Calculated properties

ilmenite magnesium metastannate / PBEsol, Reuss's bound at 300 K / Reuss bulk modulus at 300 K by PBEsol: 141.6 GPa